{"compound": "YHfCo2Zn", "space_group": "Imm2", "method": "r²SCAN", "spin-wave velocity along the fastest direction [km/s]": 26}
{"compound": "Ir2CuZn8", "space_group": "Immm", "system": "Mössbauer signal from 193Ir nuclei", "method": "r²SCAN", "electric quadrupole splitting at the iridium nucleus [mm/s]": 2.20, "principal component of the electric field gradient at the iridium site [×10²¹ V/m²]": 12.4, "electric field gradient asymmetry η at the iridium nucleus": 0.98}